Simulation summary

monoclinic lanthanum diselenide (LaSe<sub>2</sub>) (space group #14) by HSE06+SOC -> undoped Seebeck coefficient with scattering by density of states (300 K) -861 μV/K
AgBiF4 (space group P4/mmm), interstitial H by r2SCAN with HSE06 band edges -> transition level below conduction band (+1/-1) 0.77 eV
Ba(NO3)Cl (space group Pnma), La on Ba's site, in equilibrium with the phases into which the crystal would decompose by r2SCAN with HSE06 band edges -> formation energy with Fermi level at valence band top (charge +1) -0.72 eV, formation energy with Fermi level at valence band top (charge 0) 3.16 eV, formation energy with Fermi level at valence band top (charge -1) 7.37 eV
K(110) on a Mo<sub>2</sub>C(101) (ζ-Fe2N type) substrate by r2SCAN+rVV10 -> work of separation 1.00 J/m², work of adhesion (at most twice the metal's surface energy) 0.27 J/m², contact angle 0 degrees